r2SCAN+rVV10 with HSE06 band edges run on C2/c GdNbO4(010) on R-3c Ga2O3(01-12) (remark: 4f levels left out) finished: valence band discontinuity ΔEv (positive if higher in the film) = -0.615 eV, conduction band discontinuity ΔEc (positive if higher in the film) = -0.0621 eV
r2SCAN+rVV10 with HSE06 band edges run on KLaO2 (0001) [R-3m]/RbNdS2 (0001) [R-3m] heterostructure (remark: 4f levels left out) finished: valence band discontinuity ΔEv (positive if higher in the film) = 0.0568 eV, conduction band discontinuity ΔEc (positive if higher in the film) = 2.11 eV
r²SCAN run on BaC6 (P63/mmc) finished: ΔHf = -0.1 eV atom⁻¹
r2SCAN+rVV10 with HSE06 band edges run on P42/nmc ZrO2(001) on Pca21 CoAsS(010) finished: valence band discontinuity ΔEv (positive if higher in the film) = -2.57 eV, conduction band discontinuity ΔEc (positive if higher in the film) = 1.34 eV